Calculations on Rh7Sc4Ge6 in Im-3m, no. 229 (r2SCAN lattice parameters and atomic positions) with PBEsol + Boltzmann transport with a constant relaxation time (remark: the same calculation in r2SCAN missed its lab check on Hall coefficients for a constant mean free path) yield an ordinary Hall coefficient R_0 in the weak-field limit at 295 K (negative for electron-like carriers) of 1.32 ×10⁻¹⁰ m³/C.
Calculations on rock-salt lutetium monotelluride in Fm-3m, no. 225 (r2SCAN lattice parameters and atomic positions) with r²SCAN + Boltzmann transport with a constant relaxation time (remark: this method missed its lab check on Hall coefficients for a constant mean free path; without dispersion, so weakly bound layers or chains may lie too far apart; the lattice has imaginary phonons at 295 K in one or more functionals) yield an ordinary Hall coefficient R_0 in the weak-field limit at 295 K (negative for electron-like carriers) of -2.45 ×10⁻¹⁰ m³/C.
Calculations on hexagonal AlPdY (r2SCAN lattice parameters and atomic positions) with PBEsol + Boltzmann transport with a constant mean free path (remark: the same calculation in r2SCAN missed its lab check; may not be converged; so anisotropic that a polycrystal's value can lie far from the mean) yield an ordinary Hall coefficient for B ∥ a and ω_cτ ≪ 1 at 295 K (R_H < 0 for electrons) of 0.722 ×10⁻¹⁰ m³/C, an ordinary Hall resistivity per unit field ρ_H/B at 295 K for weak B along c (negative for electron-like conduction) of 0.499 ×10⁻¹⁰ m³/C and a directional mean of the ordinary Hall coefficient for ω_cτ ≪ 1 at 295 K (R_H < 0 for electrons) of 0.647 ×10⁻¹⁰ m³/C.
Calculations on NiCaGe2 in Cmcm, no. 63 (r2SCAN-optimized geometry with lattice parameters c < a < b) with HSE06 + Boltzmann transport with a constant mean free path (remark: the same calculation in r2SCAN missed its lab check; a component's sign depends on the scattering that is assumed) yield an ordinary Hall coefficient for B ∥ a and ω_cτ ≪ 1 at 295 K (R_H < 0 for electrons) of 3.27 ×10⁻¹⁰ m³/C, an ordinary R_H at 295 K (H ∥ b, low-field limit, negative if electron-like) of 0.137 ×10⁻¹⁰ m³/C, an ordinary Hall resistivity per unit field ρ_H/B at 295 K for weak B along c (negative for electron-like conduction) of 1.40 ×10⁻¹⁰ m³/C and a directional mean of the ordinary Hall coefficient for ω_cτ ≪ 1 at 295 K (R_H < 0 for electrons) of 1.60 ×10⁻¹⁰ m³/C.
With r²SCAN with spin–orbit coupling + Boltzmann transport with a constant relaxation time, we obtain for Au2LaSi2 in I4/mmm, no. 139 (r2SCAN lattice parameters and atomic positions) (remark: the same calculation in r2SCAN missed its lab check on Hall coefficients for a constant mean free path) an ordinary Hall coefficient for B ∥ a and ω_cτ ≪ 1 at 295 K (R_H < 0 for electrons) of 2.92 ×10⁻¹⁰ m³/C, an ordinary Hall resistivity per unit field ρ_H/B at 295 K for weak B along c (negative for electron-like conduction) of 0.654 ×10⁻¹⁰ m³/C and a directional mean of the ordinary Hall coefficient for ω_cτ ≪ 1 at 295 K (R_H < 0 for electrons) of 2.17 ×10⁻¹⁰ m³/C.
Calculations on Zr5Sb4 in P6_3/mcm, no. 193 (r2SCAN lattice parameters and atomic positions) with PBEsol + Boltzmann transport with a constant relaxation time (remark: the same calculation in r2SCAN missed its lab check on Hall coefficients for a constant mean free path; the mean Hall coefficient's sign depends on the scattering that is assumed; so anisotropic that a polycrystal's value can lie far from the mean) yield an ordinary Hall coefficient for B ∥ a and ω_cτ ≪ 1 at 295 K (R_H < 0 for electrons) of -9.93 ×10⁻¹⁰ m³/C, an ordinary Hall resistivity per unit field ρ_H/B at 295 K for weak B along c (negative for electron-like conduction) of 7.05 ×10⁻¹⁰ m³/C and a directional mean of the ordinary Hall coefficient for ω_cτ ≪ 1 at 295 K (R_H < 0 for electrons) of -4.27 ×10⁻¹⁰ m³/C.
Calculations on ZnNi4Zr in F-43m, no. 216 (r2SCAN lattice parameters and atomic positions) with PBEsol + Boltzmann transport with a constant relaxation time (remark: the same calculation in r2SCAN missed its lab check on Hall coefficients for a constant mean free path) yield an ordinary Hall coefficient R_0 in the weak-field limit at 295 K (negative for electron-like carriers) of 4.79 ×10⁻¹⁰ m³/C.
Calculations on Ir3Hf5 in P6_3/mcm, no. 193 (r2SCAN lattice parameters and atomic positions) with PBEsol + Boltzmann transport with a constant relaxation time (remark: the same calculation in r2SCAN missed its lab check on Hall coefficients for a constant mean free path; so anisotropic that a polycrystal's value can lie far from the mean) yield an ordinary Hall coefficient for B ∥ a and ω_cτ ≪ 1 at 295 K (R_H < 0 for electrons) of 3.15 ×10⁻¹⁰ m³/C, an ordinary Hall resistivity per unit field ρ_H/B at 295 K for weak B along c (negative for electron-like conduction) of -17.1 ×10⁻¹⁰ m³/C and a directional mean of the ordinary Hall coefficient for ω_cτ ≪ 1 at 295 K (R_H < 0 for electrons) of -3.59 ×10⁻¹⁰ m³/C.